Relaxed structures from a DFT study of C on Si's site next to Mg on Si's site in SiC (P63mc)

They can include metastable forms and reference structures, such as a clean host or a free molecule. Learned potentials proposed many of the starting structures, and made any amorphous part.

A periodic cell (C201MgSi198, net moment 2 μB), relaxed in r2SCAN:
400
Lattice="15.3893 0 0 -7.6947 13.3275 0 0 0 20.1545" pbc="T T T"
Si -0.002 0.002 -0.001
Si 3.076 0.004 0.003
Si 6.153 0 0
Si 1.537 2.666 -0.002
Si 4.613 2.666 0.003
Si -3.078 5.329 -0.001
Si -0.001 5.33 -0.002
Si 3.079 5.332 -0.001
Si 6.155 5.332 -0.002
Si 9.232 5.331 -0.002
Si -4.617 7.996 0
Si -1.537 7.994 0.003
Si 1.537 7.994 0.003
Si 4.617 7.997 -0.002
Si 7.695 7.997 -0.001
Si -6.156 10.663 0
Si -3.078 10.663 0.002
Si -0.002 10.661 0
Si 6.155 10.662 -0.002
C 3.074 0.006 1.897
C 6.15 -0.001 1.89
C 15.386 0.002 1.89
C 1.534 2.668 1.89
C 4.609 2.665 1.897
C 7.687 2.665 1.886
C 10.764 2.664 1.881
C 13.845 2.663 1.888
C -0.001 5.326 1.89
C 3.079 5.332 1.889
C 6.155 5.332 1.889
C 9.232 5.331 1.888
C 12.311 5.328 1.89
C -4.617 7.996 1.889
C -1.536 7.991 1.897
C 1.534 7.99 1.897
C 4.617 7.997 1.889
C 7.695 7.997 1.889
C -6.157 10.663 1.889
C -3.079 10.662 1.893
C -0.004 10.658 1.89
C 3.073 10.657 1.886
C 6.154 10.662 1.888
C 1.532 13.324 1.883
C 4.611 13.321 1.881
Si -0.004 1.78 2.519
Si 3.065 1.784 2.533
Si 6.149 1.776 2.519
Si 9.224 1.773 2.511
Si 12.3 1.771 2.503
Si -1.539 4.438 2.519
Si 1.54 4.444 2.514
Si 4.617 4.444 2.519
Si 7.694 4.442 2.517
Si 10.77 4.44 2.515
Si -3.079 7.106 2.519
Si -0.001 7.094 2.533
Si 3.079 7.109 2.519
Si 6.156 7.109 2.519
Si 9.233 7.107 2.518
Si -4.619 9.773 2.519
Si -1.541 9.769 2.524
Si 1.534 9.769 2.519
Si 4.615 9.774 2.517
Si 7.693 9.774 2.518
Si -6.159 12.44 2.519
Si -3.084 12.44 2.524
Si -0.007 12.436 2.518
Si 3.069 12.434 2.511
Si 6.152 12.439 2.515
C -0.007 1.785 4.421
C 3.05 1.795 4.447
C 6.143 1.776 4.415
C 9.216 1.769 4.403
C 12.286 1.763 4.389
C -1.536 4.433 4.421
C 4.621 4.446 4.416
C 7.695 4.441 4.414
C 10.772 4.438 4.41
C 1.552 4.45 4.407
C -3.078 7.104 4.413
C 0.001 7.076 4.447
C 3.082 7.111 4.416
C 6.158 7.11 4.415
C 9.234 7.107 4.415
C -4.619 9.773 4.415
C -1.543 9.762 4.422
C 1.531 9.764 4.415
C 4.615 9.776 4.414
C 7.693 9.776 4.415
C -6.16 12.442 4.413
C -3.09 12.442 4.422
C -0.012 12.433 4.414
C 3.062 12.429 4.403
C 6.151 12.442 4.41
Si -0.003 0.005 5.03
Si 3.063 0.011 5.046
Si 4.609 2.67 5.039
Si 7.685 2.663 5.034
Si 10.754 2.655 5.022
Si 13.825 2.652 5.019
Si -3.076 5.327 5.03
Si 3.09 5.339 5.036
Si 6.162 5.334 5.038
Si 9.236 5.329 5.037
Si -4.616 7.995 5.036
Si -1.537 7.98 5.046
Si 1.539 7.988 5.039
Si 4.621 8.001 5.038
Si 7.698 7.999 5.037
Si -6.157 10.665 5.036
Si -3.082 10.66 5.04
Si -0.007 10.655 5.039
Si 3.07 10.656 5.034
Si 6.154 10.666 5.037
Si -1.549 13.326 5.039
Si 1.526 13.321 5.033
Si 4.598 13.317 5.022
Si 1.504 2.705 5.066
Si 0.016 5.282 5.066
C 0.004 0.011 6.91
C 3.048 0.042 6.935
C 6.143 -0.001 6.928
C 13.633 2.54 6.859
C 10.726 2.649 6.901
C 4.611 2.671 6.926
C 7.679 2.662 6.922
C -3.067 5.33 6.91
C 6.169 5.336 6.928
C 9.241 5.33 6.927
C 3.11 5.35 6.929
C -4.611 7.996 6.925
C -1.517 7.951 6.935
C 1.54 7.99 6.926
C 4.627 8.007 6.928
C 7.702 8.001 6.927
C -6.154 10.668 6.925
C -3.081 10.661 6.929
C -0.008 10.652 6.928
C 3.066 10.651 6.922
C 6.158 10.67 6.927
C 1.521 13.318 6.922
C 4.578 13.296 6.901
C 1.436 2.82 6.999
C 0.082 5.166 6.999
Si 13.823 0.828 7.546
Si 10.755 0.879 7.548
Si 12.245 3.562 7.546
Si 1.494 0.947 7.579
Si 4.609 0.896 7.562
Si 7.684 0.886 7.558
Si 3.113 3.591 7.575
Si 6.157 3.56 7.561
Si 9.214 3.551 7.557
Si -1.511 6.152 7.579
Si 1.588 6.232 7.575
Si 4.643 6.235 7.56
Si 7.707 6.225 7.559
Si 10.782 6.22 7.558
Si -3.069 8.87 7.56
Si 0.002 8.875 7.562
Si 3.083 8.884 7.561
Si 6.166 8.894 7.559
Si 9.241 8.89 7.557
Si -1.543 11.549 7.559
Si 1.531 11.544 7.558
Si 4.604 11.536 7.557
Si -4.626 11.567 7.56
Si 7.7 11.559 7.558
C 0.474 3.828 7.705
C 0.321 3.74 9.114
C 13.848 0.689 9.372
C 10.768 0.886 9.444
C 12.137 3.652 9.372
C 1.54 0.891 9.458
C 4.621 0.892 9.456
C 7.692 0.888 9.453
C 3.139 3.568 9.457
C 6.167 3.56 9.453
C 9.208 3.554 9.451
C -1.537 6.22 9.458
C 4.635 6.231 9.455
C 7.702 6.226 9.453
C 10.767 6.241 9.452
C 1.581 6.266 9.457
C -3.072 8.888 9.454
C 0.005 8.888 9.456
C 3.089 8.893 9.453
C 6.165 8.89 9.453
C 9.239 8.889 9.452
C 1.536 11.549 9.453
C 4.603 11.529 9.451
C 7.71 11.536 9.452
C -4.612 11.555 9.454
C -1.538 11.552 9.454
Mg -1.442 2.722 9.954
Si 1.597 2.67 10.037
Si 0.032 5.38 10.037
Si 3.084 0.002 10.079
Si 6.158 -0.001 10.079
Si 9.233 0 10.076
Si 4.647 2.667 10.085
Si 7.692 2.663 10.082
Si 10.76 2.667 10.076
Si -3.082 5.338 10.088
Si 3.103 5.346 10.088
Si 6.168 5.336 10.08
Si 9.237 5.331 10.078
Si -4.611 8.008 10.084
Si -1.535 8.002 10.079
Si 1.555 8.023 10.085
Si 4.627 8.006 10.08
Si 7.701 8.001 10.079
Si -6.143 10.663 10.084
Si -3.073 10.665 10.078
Si 0 10.665 10.079
Si 3.073 10.662 10.082
Si 6.157 10.666 10.078
Si -7.691 13.322 10.088
Si 4.611 13.317 10.076
C 1.533 2.681 11.931
C 0.01 5.32 11.931
C 0.004 0.005 11.97
C 3.079 0.004 11.965
C 6.158 0.001 11.968
C 9.235 0.002 11.965
C 12.314 0.004 11.964
C 4.625 2.668 11.969
C 7.697 2.665 11.969
C 10.777 2.667 11.964
C -3.072 5.333 11.97
C 3.089 5.338 11.97
C 6.163 5.334 11.968
C 9.239 5.333 11.966
C -4.612 8.001 11.969
C -1.535 7.997 11.965
C 1.545 8.003 11.969
C 4.623 8.002 11.968
C 7.7 8 11.967
C -6.15 10.665 11.969
C -3.075 10.664 11.967
C 0.002 10.664 11.968
C 3.079 10.665 11.969
C 6.16 10.667 11.966
C -1.521 2.676 12.067
Si -0.014 1.796 12.598
Si 3.076 1.785 12.585
Si 6.161 1.777 12.602
Si 9.243 1.78 12.597
Si 12.343 1.796 12.589
Si -1.53 4.422 12.598
Si 1.544 4.446 12.585
Si 4.625 4.446 12.599
Si 7.701 4.443 12.598
Si 10.78 4.44 12.596
Si -3.074 7.106 12.6
Si 0.005 7.103 12.585
Si 3.085 7.115 12.6
Si 6.162 7.112 12.598
Si 9.239 7.109 12.598
Si -4.613 9.776 12.602
Si -1.536 9.775 12.598
Si 1.541 9.779 12.602
Si 4.62 9.78 12.598
Si 7.698 9.778 12.598
Si -6.156 12.445 12.6
Si -3.076 12.442 12.598
Si 0.003 12.442 12.598
Si 3.084 12.447 12.597
Si 6.157 12.448 12.596
C 0.02 1.773 14.503
C 3.079 1.782 14.484
C 6.158 1.778 14.495
C 9.235 1.778 14.493
C 12.306 1.775 14.499
C 1.541 4.444 14.485
C 4.621 4.445 14.493
C 7.698 4.444 14.493
C 10.778 4.444 14.493
C -1.533 4.462 14.503
C -3.076 7.112 14.494
C 0.004 7.107 14.484
C 3.082 7.111 14.493
C 6.159 7.111 14.493
C 9.237 7.11 14.493
C -4.614 9.776 14.495
C -1.537 9.775 14.493
C 1.54 9.776 14.495
C 4.62 9.777 14.493
C 7.697 9.776 14.493
C -6.152 12.439 14.494
C -3.076 12.441 14.493
C 0.001 12.44 14.494
C 3.079 12.44 14.493
C 6.159 12.444 14.493
Si 0.005 0.005 15.118
Si 3.078 0.004 15.113
Si 6.157 0.001 15.117
Si 9.236 0.002 15.115
Si 12.312 0.006 15.116
Si -1.534 2.669 15.1
Si 1.541 2.666 15.117
Si 4.618 2.667 15.113
Si 7.698 2.666 15.116
Si 10.778 2.664 15.116
Si -3.072 5.334 15.118
Si 0.001 5.334 15.117
Si 3.079 5.332 15.113
Si 6.16 5.333 15.116
Si 9.239 5.331 15.115
Si -4.614 7.998 15.117
Si -1.536 7.996 15.113
Si 1.541 7.998 15.113
Si 4.62 8 15.116
Si 7.698 7.999 15.116
Si -6.153 10.665 15.117
Si -3.076 10.664 15.117
Si 0.001 10.664 15.117
Si 3.08 10.665 15.116
Si 6.158 10.668 15.115
C 0.001 -0.001 17.008
C 3.079 0.003 17.004
C 6.156 0.001 17.006
C 9.233 0 17.005
C 12.312 -0.001 17.007
C -1.537 2.667 17
C 1.543 2.669 17.008
C 4.617 2.667 17.004
C 7.695 2.667 17.005
C 10.772 2.667 17.007
C -3.078 5.333 17.008
C 0.005 5.334 17.008
C 3.079 5.332 17.004
C 6.157 5.332 17.005
C 9.235 5.333 17.005
C -4.615 7.998 17.007
C -1.536 7.997 17.004
C 1.539 7.997 17.004
C 4.618 7.998 17.005
C 7.696 7.998 17.005
C -6.154 10.664 17.007
C -3.077 10.663 17.007
C 0 10.662 17.006
C 3.078 10.662 17.005
C 6.157 10.663 17.005
Si 1.539 0.891 17.635
Si 4.616 0.89 17.635
Si 7.695 0.889 17.634
Si 10.773 0.889 17.633
Si 13.851 0.891 17.632
Si 0 3.555 17.633
Si 3.079 3.556 17.636
Si 6.155 3.555 17.634
Si 9.234 3.555 17.634
Si 12.313 3.554 17.632
Si -1.537 6.219 17.635
Si 1.54 6.22 17.636
Si 4.618 6.221 17.634
Si 7.696 6.221 17.634
Si 10.774 6.22 17.637
Si -3.076 8.885 17.636
Si 0.001 8.885 17.635
Si 3.078 8.885 17.634
Si 6.157 8.887 17.635
Si 9.235 8.887 17.636
Si -4.616 11.553 17.636
Si -1.538 11.551 17.636
Si 1.539 11.551 17.634
Si 4.618 11.551 17.634
Si 7.695 11.552 17.637
C 1.538 0.89 19.532
C 4.615 0.89 19.533
C 7.692 0.889 19.53
C 10.77 0.887 19.529
C 13.849 0.888 19.53
C -0.001 3.554 19.531
C 3.077 3.555 19.533
C 6.152 3.554 19.532
C 9.23 3.555 19.53
C 12.31 3.553 19.53
C -1.539 6.219 19.532
C 1.539 6.219 19.533
C 4.617 6.22 19.53
C 7.694 6.22 19.531
C 10.772 6.22 19.533
C -3.076 8.885 19.534
C 0 8.884 19.533
C 3.076 8.882 19.532
C 6.156 8.885 19.531
C 9.234 8.886 19.532
C 1.537 11.549 19.53
C 4.615 11.548 19.53
C -4.617 11.553 19.534
C -1.54 11.551 19.533
C 7.694 11.551 19.533
Si 9.23 -0.001 20.15
Si 10.769 2.665 20.148
Si 4.614 13.325 20.148
Si 7.691 2.666 20.152
Si 13.848 2.665 20.151
Si 3.076 10.66 20.152

A periodic cell (C201MgSi198, charge -1, net moment 1 μB), relaxed in r2SCAN:
400
Lattice="15.3893 0 0 -7.6947 13.3275 0 0 0 20.1545" pbc="T T T"
Si 3.077 0 -0.001
Si 6.156 0 0
Si 9.235 0 0.002
Si 12.312 0 -0.001
Si 4.616 2.666 -0.001
Si 7.696 2.665 0
Si 10.774 2.666 -0.001
Si -3.078 5.331 -0.001
Si -0.001 5.331 -0.002
Si 6.155 5.332 0
Si 9.235 5.331 -0.001
Si -4.616 7.996 0
Si -1.539 7.995 0.001
Si 1.538 7.996 0.001
Si 4.616 7.997 0
Si 7.694 7.997 0.001
Si -6.157 10.663 -0.001
Si -3.078 10.662 -0.001
Si 0 10.662 0.001
Si 3.078 10.663 0
Si 6.155 10.663 -0.002
C 0 0 1.887
C 3.078 0.001 1.89
C 6.157 0.001 1.89
C 9.236 0.001 1.893
C 12.313 0 1.889
C -1.538 2.666 1.888
C 1.541 2.665 1.885
C 4.617 2.666 1.889
C 7.696 2.665 1.89
C 10.774 2.667 1.889
C -3.078 5.331 1.888
C 0.001 5.33 1.888
C 3.078 5.331 1.887
C 6.155 5.332 1.888
C 9.235 5.331 1.89
C -4.616 7.997 1.891
C -1.539 7.996 1.892
C 1.539 7.997 1.89
C 4.617 7.997 1.89
C 7.694 7.998 1.889
C -6.156 10.664 1.888
C -3.077 10.664 1.888
C 0.001 10.663 1.89
C 3.078 10.663 1.891
C 6.156 10.663 1.889
Si 0.003 1.777 2.515
Si 3.078 1.778 2.522
Si 6.157 1.778 2.522
Si 9.237 1.779 2.524
Si 12.312 1.777 2.519
Si -1.54 4.445 2.521
Si 1.54 4.441 2.519
Si 4.617 4.443 2.52
Si 7.694 4.443 2.519
Si 10.775 4.444 2.524
Si -3.078 7.105 2.526
Si 0.001 7.106 2.524
Si 3.078 7.108 2.521
Si 6.156 7.109 2.521
Si 9.234 7.109 2.521
Si -4.616 9.775 2.519
Si -1.539 9.775 2.52
Si 1.539 9.773 2.523
Si 4.617 9.774 2.522
Si 7.695 9.774 2.521
Si -6.156 12.44 2.522
Si -3.077 12.44 2.521
Si 0.001 12.44 2.522
Si 3.08 12.44 2.524
Si 6.157 12.44 2.522
C 0.006 1.775 4.407
C 3.078 1.779 4.419
C 6.158 1.779 4.418
C 9.239 1.781 4.422
C 12.314 1.777 4.413
C -1.539 4.444 4.414
C 1.542 4.44 4.411
C 4.617 4.443 4.414
C 7.693 4.442 4.41
C 10.776 4.444 4.421
C -3.078 7.104 4.423
C 0.001 7.104 4.419
C 3.078 7.108 4.416
C 6.156 7.109 4.416
C 9.233 7.109 4.413
C -4.617 9.778 4.411
C -1.538 9.777 4.411
C 1.54 9.773 4.419
C 4.618 9.774 4.417
C 7.695 9.775 4.416
C -6.157 12.442 4.418
C -3.077 12.442 4.416
C 0.003 12.442 4.417
C 3.083 12.442 4.422
C 6.157 12.441 4.419
Si -0.001 0.005 5.045
Si 3.079 0.002 5.042
Si 6.157 0.002 5.041
Si 9.237 0.003 5.043
Si 12.318 0.005 5.049
Si -1.531 2.665 5.02
Si 1.537 2.668 5.046
Si 4.618 2.668 5.042
Si 7.698 2.669 5.044
Si 10.782 2.67 5.048
Si 0.004 5.322 5.045
Si 3.078 5.33 5.04
Si 6.156 5.331 5.04
Si 9.231 5.33 5.038
Si -4.616 8.001 5.039
Si -1.539 7.999 5.04
Si 1.538 7.993 5.045
Si 4.617 7.996 5.041
Si 7.696 7.996 5.043
Si -6.155 10.664 5.041
Si -3.077 10.664 5.04
Si 0 10.663 5.041
Si 3.08 10.663 5.044
Si 6.157 10.663 5.041
Si -3.076 5.327 5.066
C -0.003 0.009 6.939
C 3.079 0.002 6.929
C 6.158 0.003 6.93
C 9.238 0.004 6.931
C 12.323 0.01 6.945
C -1.521 2.656 6.888
C 1.532 2.666 6.941
C 4.617 2.668 6.931
C 7.703 2.669 6.933
C 10.791 2.668 6.945
C 0.007 5.31 6.926
C 3.079 5.329 6.925
C 6.153 5.331 6.926
C 9.225 5.326 6.912
C -4.617 8.008 6.912
C -1.539 8.007 6.913
C 1.537 7.992 6.934
C 4.616 7.997 6.929
C 7.695 7.997 6.93
C -6.159 10.669 6.928
C -3.077 10.666 6.927
C 0.002 10.666 6.928
C 3.081 10.665 6.933
C 6.156 10.665 6.928
C -3.073 5.325 6.972
Si 1.542 0.889 7.565
Si 4.618 0.89 7.56
Si 7.698 0.893 7.562
Si 10.776 0.89 7.568
Si 13.859 0.922 7.582
Si -0.027 3.536 7.583
Si 12.369 3.521 7.568
Si 3.072 3.555 7.561
Si 6.158 3.557 7.561
Si 9.249 3.563 7.563
Si -1.509 6.235 7.576
Si 1.535 6.206 7.566
Si 4.614 6.217 7.56
Si 7.693 6.217 7.565
Si 10.743 6.235 7.576
Si -3.078 8.882 7.558
Si -0.003 8.886 7.564
Si 3.076 8.883 7.562
Si 6.156 8.886 7.561
Si 9.234 8.89 7.564
Si -4.616 11.552 7.56
Si -1.538 11.552 7.56
Si 1.54 11.553 7.561
Si 4.622 11.557 7.562
Si 7.692 11.559 7.56
C -1.381 6.306 9.385
C 10.601 6.312 9.384
C 1.546 0.886 9.458
C 4.617 0.89 9.455
C 7.696 0.893 9.457
C 10.765 0.875 9.461
C 13.866 1.046 9.515
C 12.527 3.193 9.459
C -0.167 3.448 9.513
C 3.046 3.55 9.455
C 6.156 3.554 9.457
C 9.279 3.561 9.457
C 1.549 6.183 9.458
C 4.607 6.217 9.455
C 7.654 6.216 9.458
C -3.081 8.886 9.45
C 0.01 8.912 9.456
C 3.076 8.887 9.456
C 6.148 8.893 9.455
C 9.21 8.927 9.457
C -4.618 11.556 9.455
C -1.539 11.556 9.455
C 1.543 11.559 9.455
C 4.63 11.579 9.456
C 7.673 11.588 9.454
Mg -3.085 5.341 10.045
Si -0.001 0.039 10.088
Si 3.081 0 10.079
Si 6.155 0.003 10.078
Si 9.227 -0.001 10.084
Si 12.326 0.039 10.087
Si 10.81 2.64 10.113
C 13.864 2.631 10.078
Si 1.489 2.655 10.083
Si 4.605 2.665 10.077
Si 7.713 2.672 10.079
Si -0.037 5.312 10.072
Si 3.076 5.326 10.079
Si 6.141 5.334 10.08
Si 9.225 5.362 10.069
Si -1.529 7.988 10.065
Si 1.527 7.982 10.073
Si 4.613 7.996 10.076
Si 7.69 8 10.074
Si 10.75 7.995 10.063
Si -6.169 10.687 10.078
Si -3.08 10.656 10.074
Si 0.003 10.67 10.079
Si 3.081 10.672 10.077
Si 6.154 10.671 10.078
C 13.851 2.657 11.764
C 0.003 -0.001 11.968
C 3.079 0 11.968
C 6.155 0.001 11.968
C 9.23 0 11.971
C 1.538 2.664 11.965
C 4.614 2.666 11.966
C 7.696 2.668 11.968
C 10.768 2.665 11.981
C -0.005 5.328 11.963
C 3.076 5.328 11.969
C 6.149 5.33 11.97
C 9.228 5.332 11.969
C -1.544 7.994 11.964
C 1.535 7.992 11.965
C 4.614 7.996 11.967
C 7.691 7.998 11.967
C 10.769 7.997 11.965
C -6.159 10.668 11.968
C -3.079 10.662 11.966
C -0.002 10.664 11.969
C 3.077 10.663 11.966
C 6.154 10.663 11.966
C 4.615 13.326 11.967
C 12.301 5.318 12.124
Si -0.018 1.788 12.546
Si 12.327 1.788 12.55
Si 3.074 1.777 12.594
Si 6.155 1.779 12.594
Si 9.233 1.778 12.601
Si -1.56 4.434 12.552
Si 1.529 4.445 12.589
Si 4.613 4.443 12.599
Si 7.697 4.449 12.596
Si 10.78 4.456 12.614
Si -3.082 7.085 12.6
Si -0.012 7.102 12.59
Si 3.073 7.106 12.594
Si 6.154 7.108 12.595
Si 9.236 7.106 12.594
Si -4.619 9.766 12.591
Si -1.543 9.764 12.592
Si 1.535 9.77 12.592
Si 4.615 9.773 12.594
Si 7.694 9.773 12.594
Si -6.155 12.44 12.597
Si -3.078 12.436 12.596
Si -0.003 12.437 12.599
Si 3.076 12.44 12.595
Si 6.156 12.44 12.592
C -0.013 1.782 14.46
C 3.075 1.777 14.49
C 6.154 1.777 14.492
C 9.231 1.774 14.496
C 12.324 1.786 14.464
C -1.524 4.416 14.48
C 1.541 4.443 14.487
C 4.615 4.442 14.495
C 7.689 4.442 14.495
C 10.749 4.433 14.515
C -3.08 7.122 14.509
C -0.005 7.104 14.492
C 3.076 7.108 14.492
C 6.154 7.108 14.494
C 9.232 7.107 14.496
C -4.62 9.776 14.492
C -1.54 9.774 14.493
C 1.538 9.772 14.491
C 4.615 9.773 14.491
C 7.693 9.774 14.492
C -6.157 12.441 14.492
C -3.079 12.439 14.493
C -0.001 12.439 14.495
C 3.077 12.44 14.491
C 6.155 12.437 14.487
Si -0.004 0.006 15.1
Si 3.077 0 15.113
Si 6.154 0 15.114
Si 9.232 0 15.115
Si 12.314 0.007 15.101
Si -1.536 2.666 15.111
Si 1.531 2.666 15.099
Si 4.614 2.665 15.114
Si 7.693 2.667 15.115
Si 10.773 2.666 15.11
Si -0.004 5.322 15.105
Si 3.075 5.33 15.112
Si 6.154 5.331 15.115
Si 9.229 5.329 15.122
Si 12.312 5.324 15.086
Si -4.616 7.997 15.118
Si -1.543 7.996 15.117
Si 1.533 7.993 15.112
Si 4.614 7.996 15.113
Si 7.696 7.995 15.114
Si -6.156 10.662 15.113
Si -3.079 10.66 15.113
Si -0.003 10.66 15.113
Si 3.076 10.662 15.113
Si 6.155 10.662 15.112
C -0.002 0.003 16.996
C 3.077 0 17.004
C 6.155 0 17.006
C 9.233 -0.001 17.006
C 12.311 0.002 16.997
C 1.534 2.664 16.995
C 4.616 2.665 17.004
C 7.694 2.665 17.006
C 10.775 2.659 17.004
C 13.85 2.661 17.003
C -3.076 5.328 16.994
C -0.001 5.33 17.001
C 3.076 5.331 17.003
C 6.154 5.332 17.007
C 9.229 5.333 17.012
C -1.537 7.998 17.009
C 1.538 7.997 17.004
C 4.615 7.997 17.005
C 7.693 7.997 17.007
C 10.769 7.998 17.01
C -6.157 10.662 17.004
C -3.079 10.662 17.005
C 0 10.661 17.006
C 3.077 10.662 17.004
C 6.154 10.663 17.003
Si 1.537 0.889 17.629
Si 4.616 0.888 17.634
Si 7.695 0.888 17.635
Si 10.773 0.888 17.634
Si 13.849 0.889 17.631
Si -0.003 3.554 17.63
Si 3.075 3.553 17.629
Si 6.155 3.554 17.635
Si 9.235 3.553 17.633
Si 12.312 3.555 17.629
Si -1.541 6.217 17.63
Si 1.535 6.219 17.632
Si 4.615 6.219 17.634
Si 7.693 6.22 17.638
Si 10.775 6.218 17.63
Si -3.078 8.884 17.636
Si -0.001 8.884 17.637
Si 3.076 8.885 17.634
Si 6.155 8.886 17.634
Si 9.232 8.885 17.637
Si -1.54 11.55 17.634
Si -4.618 11.55 17.634
Si 1.538 11.55 17.635
Si 4.616 11.552 17.63
Si 7.694 11.553 17.629
C 1.538 0.888 19.527
C 4.617 0.888 19.531
C 7.695 0.888 19.532
C 10.773 0.888 19.532
C 13.85 0.887 19.529
C 0 3.554 19.528
C 3.077 3.554 19.527
C 6.156 3.554 19.532
C 9.234 3.553 19.531
C 12.312 3.554 19.529
C -1.539 6.219 19.53
C 1.538 6.22 19.53
C 4.616 6.22 19.531
C 7.694 6.22 19.534
C 10.774 6.219 19.53
C -3.078 8.886 19.533
C 0 8.886 19.534
C 3.077 8.886 19.532
C 6.155 8.886 19.531
C 9.233 8.886 19.533
C -4.617 11.551 19.531
C -1.539 11.551 19.531
C 1.539 11.551 19.532
C 4.616 11.551 19.528
C 7.694 11.552 19.527
Si -0.001 0 20.152
Si -1.539 2.666 20.152
Si 1.539 2.666 20.151
Si 3.077 5.331 20.152
